Relaxed structures from a DFT study of Ga on Si's site near the interface of SiO2 on the polar faces of Al0.25Ga0.75N

They can include metastable forms and reference structures, such as a clean host or a free molecule. Learned potentials proposed many of the starting structures, and made any amorphous part.

A periodic cell (Al40Ga119H12N150O146Si65, net moment 1 μB), relaxed in HSE06:
532
Lattice="11.0371 11.4701 0 -11.9201 11.4701 0 0.8757 -0.6175 24.9292" pbc="T T T"
N -2.996 7.178 0.531
N -9.179 8.843 0.465
N 2.317 8.835 0.457
N -3.416 18.652 0.49
N -6.855 11.069 0.616
N 4.635 11.068 0.601
N -2.071 4.163 0.706
N 3.301 5.719 0.738
N 0.165 6.45 0.724
N -6.066 7.94 0.716
N 5.432 7.935 0.704
N -2.511 15.627 0.693
N 2.853 17.186 0.738
N -0.275 17.915 0.724
N -5.676 16.366 0.752
N 5.796 16.363 0.759
N -1.096 1.14 0.949
N 1.041 3.401 0.87
N -0.715 9.565 0.857
N -3.69 10.326 0.881
N 7.796 10.33 0.864
N -10.031 11.895 0.893
N 1.457 11.887 0.868
N -1.543 12.6 0.939
N -4.692 13.38 0.884
N 6.793 13.381 0.882
N 3.699 14.161 0.949
N 0.599 14.863 0.857
N -1.155 21.041 0.861
N -7.78 14.171 0.967
Ga -1.181 7.715 1.25
Ga -7.388 9.309 1.238
Ga 4.104 9.303 1.224
Ga -3.885 16.881 1.249
Ga -1.616 19.189 1.238
Ga -3.451 5.402 1.272
Ga 1.928 7.039 1.278
Ga -4.264 8.517 1.334
Ga 7.231 8.517 1.31
Al -10.418 10.075 1.297
Al 1.067 10.064 1.276
Ga -8.169 12.329 1.337
Ga 3.315 12.318 1.322
Ga -0.759 16.168 1.347
Ga 1.484 18.508 1.28
Ga -2.456 2.401 1.422
Ga 2.794 3.979 1.443
Ga -0.318 4.705 1.357
Al 5.027 6.176 1.386
Ga -5.125 11.562 1.367
Ga 6.362 11.562 1.358
Ga -2.9 13.864 1.412
Ga 2.354 15.44 1.431
Al 4.579 17.645 1.389
Al 0.601 1.667 1.479
Al -1.982 10.855 1.454
Al 9.5 10.864 1.45
Al 0.16 13.122 1.455
Ga -6.007 14.649 1.513
Ga 5.47 14.643 1.507
N -1.192 7.731 3.227
N -7.364 9.242 3.237
N 4.126 9.239 3.231
N -10.361 9.999 3.214
N 1.118 9.989 3.202
N -3.872 16.929 3.241
N -1.628 19.203 3.217
N 0.643 1.666 3.342
N -0.293 4.706 3.302
N -3.431 5.459 3.259
N 5.02 6.229 3.286
N 1.986 7.028 3.266
N -4.312 8.493 3.278
N 7.178 8.495 3.261
N -2.02 10.8 3.326
N 9.465 10.81 3.322
N -5.139 11.57 3.315
N 6.35 11.573 3.31
N -8.182 12.344 3.307
N 3.3 12.333 3.294
N 0.199 13.119 3.321
N -0.737 16.168 3.291
N 4.575 17.699 3.288
N 1.543 18.496 3.265
N -2.486 2.423 3.365
N 2.819 4.013 3.375
N -2.934 13.883 3.355
N -6.003 14.688 3.424
N 5.479 14.686 3.418
N 2.379 15.475 3.365
Ga -1.135 1.141 3.939
Ga -2.066 4.228 3.942
Al -5.146 4.988 3.926
Al 3.275 5.763 3.916
Ga 0.18 6.496 3.887
Ga -2.952 7.233 3.905
Al -6.049 8 3.875
Al 5.443 7.997 3.868
Al 2.403 8.771 3.887
Ga -0.678 9.508 3.87
Ga -3.811 10.286 3.921
Ga 7.681 10.287 3.909
Ga -6.898 11.036 3.931
Ga 4.593 11.032 3.919
Ga -9.957 11.816 3.892
Ga 1.522 11.802 3.872
Ga -1.581 12.603 3.929
Ga 3.694 14.135 3.948
Ga 0.601 14.911 3.944
Ga -2.516 15.689 3.921
Al -5.586 16.458 3.924
Al 2.831 17.229 3.911
Ga -0.262 17.96 3.875
Ga -3.386 18.7 3.886
Al 1.954 20.243 3.893
Ga -1.119 20.983 3.867
Ga 1.046 3.459 3.972
Ga -4.701 13.355 3.969
Ga 6.787 13.36 3.969
Ga -7.791 14.146 3.968
N -5.134 4.991 5.819
N 3.249 5.777 5.815
N -6.054 8.042 5.784
N 5.447 8.035 5.783
N 2.437 8.761 5.822
N -0.68 9.524 5.822
N -9.965 11.835 5.837
N 1.516 11.816 5.82
N -5.577 16.457 5.819
N 2.807 17.239 5.813
N -0.232 17.931 5.849
N -3.362 18.725 5.836
N 1.977 20.227 5.82
N -1.118 20.998 5.815
N 1.017 3.477 5.906
N -2.005 4.244 5.889
N 0.213 6.477 5.859
N -2.933 7.264 5.857
N -3.847 10.324 5.876
N 7.657 10.328 5.865
N -6.874 11.03 5.894
N 4.629 11.028 5.889
N -1.581 12.595 5.866
N 9.905 12.608 5.874
N -4.717 13.325 5.901
N 6.78 13.335 5.902
N 3.692 14.133 5.887
N -7.799 14.15 5.909
N 0.572 14.919 5.876
N -2.46 15.697 5.867
Al 1.952 7.001 6.428
Al 4.185 9.27 6.441
Ga -2.036 10.79 6.435
Ga 9.465 10.803 6.442
Ga -2.927 13.881 6.442
Ga 2.355 15.443 6.447
Al -0.717 16.176 6.445
Al 1.506 18.469 6.422
Ga 0.643 1.655 6.487
Ga 2.798 3.999 6.502
Al -0.266 4.736 6.49
Ga -3.379 5.482 6.522
Ga 5.019 6.25 6.503
Ga -1.15 7.753 6.478
Ga -4.291 8.518 6.49
Ga 7.22 8.521 6.466
Al -7.322 9.275 6.455
Ga 1.079 10.044 6.459
Al -5.147 11.577 6.48
Al 6.364 11.581 6.464
Ga -8.208 12.34 6.497
Ga 3.272 12.325 6.466
Ga 0.2 13.097 6.467
Ga 8.571 13.898 6.458
Ga -6.009 14.671 6.492
Ga 5.477 14.675 6.481
Ga -3.82 16.948 6.504
Ga 4.585 17.733 6.497
Ga -1.585 19.227 6.452
Ga 0.638 21.527 6.463
N 1.967 7.008 8.326
N -0.711 16.144 8.331
N 1.515 18.451 8.326
N 0.681 1.623 8.431
N 2.83 3.991 8.443
N -0.253 4.737 8.381
N -1.172 7.783 8.422
N 7.212 8.495 8.425
N 4.251 9.25 8.376
N -7.285 9.258 8.367
N -10.382 10.128 8.43
N 1.106 10.09 8.442
N -2.037 10.779 8.368
N 9.485 10.796 8.379
N -5.158 11.603 8.374
N 6.378 11.611 8.358
N 3.249 12.365 8.422
N 0.244 13.038 8.416
N -2.932 13.868 8.359
N 8.575 13.899 8.375
N -6.035 14.708 8.444
N 5.446 14.715 8.434
N 2.386 15.402 8.382
N -1.595 19.256 8.399
N -3.424 5.463 8.472
N 5.067 6.24 8.492
N -6.402 6.261 8.488
N -4.334 8.489 8.451
N -8.234 12.399 8.451
N -3.859 16.929 8.455
Ga 2.438 8.774 8.86
Ga -1.594 12.587 8.919
Al 3.695 14.16 8.919
Ga -0.288 17.939 8.935
Ga 1.96 20.255 8.919
Ga -2.021 4.211 9.03
Ga 0.193 6.533 9.029
Ga -3.834 10.295 8.964
Ga 7.708 10.302 8.973
Ga -6.915 11.073 9.032
Ga 4.619 11.1 8.956
Ga 9.902 12.611 8.962
Ga -4.697 13.395 9.025
Ga 6.809 13.419 9.006
Al -7.792 14.197 8.964
Ga 0.613 14.861 9.019
Ga -2.484 15.643 8.996
Ga 2.856 17.167 9.02
Ga 1.055 3.437 9.076
Ga -2.943 7.258 9.1
Al -6.048 8.023 9.141
Al 5.527 7.968 9.066
Ga -0.688 9.555 9.062
Al 1.55 11.824 9.077
Al -9.944 11.88 9.069
Al -5.578 16.428 9.119
Al 5.898 16.442 9.128
Ga -3.346 18.712 9.087
Ga -1.105 21.026 9.069
Ga 3.26 5.769 9.155
N 3.662 14.195 10.748
O 2.717 8.673 10.769
N -1.609 12.6 10.817
N -7.826 14.263 10.799
N -1.995 4.162 10.941
N 0.259 6.645 10.945
N -3.855 10.302 10.883
N 7.755 10.31 10.892
N 9.881 12.63 10.86
N -2.459 15.574 10.902
N -0.245 17.952 10.863
N 1.929 20.18 10.856
N 1 3.366 11.026
N -2.945 7.26 11.037
N 5.534 8.003 11.039
N -0.743 9.628 11.018
N -6.963 11.056 11.016
N 4.616 11.065 10.953
N -9.917 11.903 11.025
N 1.583 11.852 11.032
N -4.644 13.397 10.988
N 6.852 13.43 10.955
N 0.565 14.773 10.971
N 2.78 17.195 11.001
N -3.299 18.699 11.028
N 3.168 5.874 11.149
N -6.145 8.086 11.127
N -5.566 16.399 11.056
N 5.883 16.417 11.09
N -1.057 21.062 11.073
Al 1.469 18.438 11.167
Al 4.283 9.301 11.262
Ga -2.134 10.855 11.401
Ga -0.23 4.786 11.543
Ga 9.49 10.867 11.495
Ga -5.155 11.604 11.526
Ga 6.44 11.624 11.492
Ga -8.109 12.53 11.536
Ga 3.407 12.479 11.524
Al 0.11 13.013 11.497
Al -2.861 13.845 11.528
Ga 5.391 14.567 11.543
Ga -0.703 16.143 11.501
Al 0.552 1.575 11.591
Ga 7.34 8.539 11.643
Ga -10.277 10.086 11.582
Al 8.619 13.888 11.551
Ga -6.082 14.575 11.576
Ga 2.33 15.361 11.621
Ga -3.736 16.871 11.634
Ga 2.754 3.984 11.693
Ga -3.307 5.429 11.66
Al 1.894 7.261 11.653
Ga -1.159 7.798 11.745
Ga -4.279 8.541 11.658
Al -7.528 9.358 11.653
Ga -1.527 19.211 11.739
Ga 5.015 6.173 11.826
Ga 4.538 17.696 11.796
Ga 0.778 10.331 11.962
N 1.607 8.874 12.911
O -0.167 12.034 13.027
O -6.879 13.402 13.018
O 4.582 13.416 12.977
O -8.772 9.747 13.121
H 2.376 15.244 13.142
O 0.16 0.85 13.151
H 2.785 3.74 13.202
O 6.498 11.42 13.25
O -2.387 13.521 13.171
O 8.86 13.577 13.233
O -0.121 5.259 13.286
H -1.052 7.975 13.273
O -4.962 11.42 13.291
O -0.553 16.521 13.256
O -3.244 16.62 13.349
H -1.319 19.304 13.26
O -2.812 5.237 13.381
O -4.038 8.893 13.431
O 7.511 8.902 13.411
O 5.162 5.704 13.597
O 4.519 17.527 13.622
O -2.419 10.949 13.735
O 8.999 11.017 13.855
Si -1.556 12.366 13.902
Si -4.009 10.375 14.028
Si 7.406 10.374 14.044
Si 9.798 12.5 13.971
Si -1.433 5.271 14.207
O 3.542 7.492 14.243
Si -1.865 16.588 14.172
O 4.024 10.278 14.489
Ga 2.686 9.032 14.592
Si -6.753 13.651 14.641
Si 4.697 13.705 14.596
O 2.753 19.118 14.614
Si -8.484 9.237 14.689
O 5.852 14.868 14.712
O -5.54 14.742 14.792
Si 4.253 6.192 14.856
O -7.064 9.919 14.968
Si 3.652 17.801 14.952
O -8.223 14.091 15.146
O 3.222 14.144 15.088
O -1.312 4.017 15.211
O 3.047 5.141 15.212
O -1.495 6.571 15.203
O -1.819 15.333 15.189
O 2.521 16.657 15.192
O -1.84 17.892 15.158
O -1.154 12.799 15.393
O -0.865 1.455 15.477
O 6.601 10.301 15.46
O 5.112 12.46 15.504
O -4.559 10.44 15.554
Si 5.051 10.841 15.615
O -6.378 12.383 15.551
O 0.676 14.676 15.62
O 1.131 3.211 15.68
Si 2.678 3.688 15.81
O -9.594 9.535 15.824
Si 2.204 15.186 15.778
O -3.835 5.568 15.865
Si -6.104 10.838 15.883
O -4.161 16.906 15.895
Si -0.437 2.943 16.001
O 1.694 9.206 16.034
Si -0.862 14.315 15.96
Si 6.592 15.519 16.011
Si -4.812 15.406 16.086
O -6.516 6.535 16.346
O 5.086 6.452 16.273
Si -2.65 6.627 16.313
Si -2.994 18.019 16.263
O 8.606 8.147 16.441
O -3.018 8.196 16.604
O 7.643 14.475 16.641
O -1.021 21.011 16.556
O -0.752 9.586 16.767
O -3.808 14.331 16.76
O 4.511 10.468 17.11
O 5.403 15.68 17.103
Si 0.488 20.816 17.139
Si 9.44 9.296 17.238
O -6.008 15.62 17.159
Si 0.763 9.246 17.298
O 2.458 15.226 17.347
O 2.937 3.724 17.382
Si -2.194 9.319 17.448
O -6.534 10.518 17.395
O 8.563 10.648 17.429
O -1.313 14.368 17.524
O -0.933 3.008 17.556
Si 5.568 5.661 17.633
O -2.118 6.088 17.745
O -3.059 10.663 17.735
Si 5.068 17.162 17.662
O -2.47 17.581 17.729
O 0.628 19.368 17.9
Si -2.505 2.894 17.999
O 0.795 7.822 18.109
Si -2.854 14.321 18.079
O -10.162 10.51 18.219
O 1.254 10.429 18.323
O -4.645 6.179 18.512
O 6.897 6.169 18.47
Si 3.085 4.547 18.739
O 4.348 5.566 18.683
Si 4.73 10.897 18.662
Si 7.878 11.388 18.723
O 8.262 12.947 18.696
Si 2.6 16.006 18.73
O 3.871 17.013 18.727
O 6.301 11.198 18.802
O -2.092 20.341 18.755
Si -3.133 5.671 18.935
O -1.796 8.832 18.943
Si -6.606 11 18.935
O -3.038 12.984 18.945
Si -3.508 17.161 18.899
O -2.995 4.053 19.037
O 1.772 5.449 19.002
O 3.933 12.282 18.994
O -3.319 15.554 19.036
O 1.308 16.954 18.971
Si -3.545 11.465 19.074
O -7.54 12.32 19.068
O -5.12 11.457 19.304
Si 0.905 18.494 19.264
Si 1.28 6.941 19.376
O 4.291 9.671 19.66
O 3.325 3.369 19.807
O -7.122 9.728 19.811
Si -10.354 11.039 19.755
Si 1.123 10.996 19.834
O 2.829 14.795 19.758
O 2.034 1.097 20.011
O 1.596 12.531 20.025
Si 3.077 13.22 20.021
O 2.156 19.196 20.005
O 2.535 7.698 20.054
Si 9.821 9.813 20.081
O 8.486 10.704 20.067
O 11.052 10.854 20.142
Si -8.408 13.265 20.074
O -2.634 6.357 20.309
Si -1.645 9.759 20.269
O -0.406 10.786 20.291
O -3.042 17.883 20.261
O -0.387 18.384 20.258
O 0.046 6.71 20.416
O -2.93 10.719 20.376
Si 3.195 9.031 20.682
Si -8.293 9.054 20.709
O -9.491 10.137 20.779
O 2.042 10.147 20.852
Si -1.796 18.586 21.019
Si -1.376 7.01 21.1
O -2.032 20.176 21.239
O -1.518 8.603 21.368
O 3.92 13.292 21.398
O -7.605 13.303 21.474
O -6.141 11.202 22.121
O 5.364 11.191 22.084
O -7.885 8.641 22.232
O 3.642 8.626 22.204
Si 4.806 12.614 22.544
O -1.848 17.951 22.54
O -1.451 6.398 22.622
Si -6.684 12.625 22.591
O 5.359 4.21 23.238
O -5.36 8.638 23.19
O 6.143 8.642 23.192
O 4.903 15.669 23.245
O 0.003 4.28 23.309
O 1.571 7.31 23.274
O 5.984 13.414 23.327
O -0.454 15.775 23.294
O 1.093 18.798 23.289
O -1.265 1.919 23.408
O -2.707 4.081 23.416
O 2.764 4.703 23.37
O -4.109 6.247 23.443
O 7.402 6.264 23.411
O -5.492 13.421 23.352
O -1.697 13.391 23.394
O -3.139 15.565 23.397
O 2.311 16.179 23.364
O 1.559 0.884 23.531
Si 2.731 8.367 23.542
Ga 6.035 10.384 23.534
O 1.108 12.326 23.519
O 4.68 6.62 23.568
O -2.78 8.321 23.627
O 8.732 8.341 23.593
O -1.151 10.334 23.642
O 10.352 10.348 23.644
Ga -5.463 10.376 23.556
O -3.72 10.903 23.619
O 7.779 10.915 23.595
O 4.22 18.089 23.572
Si 2.251 19.854 23.571
Ga 1.199 5.571 23.695
Si -2.56 6.736 23.735
O -9.45 9.878 23.702
O 2.056 9.855 23.69
O 3.687 12.143 23.7
Ga -4.902 15.186 23.727
Ga 6.566 15.176 23.726
Ga 0.752 17.049 23.697
Si -2.964 18.227 23.68
Si -1.267 3.463 23.818
O -7.789 12.146 23.755
Si -1.706 14.934 23.805
Ga -0.185 0.593 23.896
Si 4.212 5.083 23.866
Si -5.348 7.241 23.872
Si 6.155 7.24 23.859
Ga -0.638 12.047 23.884
Si 3.76 16.551 23.867
Si -2.619 9.849 24.042
Si 8.879 9.863 24.024
Si 2.297 11.412 24.036
Si -9.19 11.428 24.065
H 1.944 2.765 24.776
H 0.102 9.042 24.766
H -3.854 12.729 24.79
H 7.643 12.733 24.787
H 1.504 14.23 24.763
H -0.333 20.525 24.771
H -6.818 13.585 24.882
H 4.662 13.57 24.864
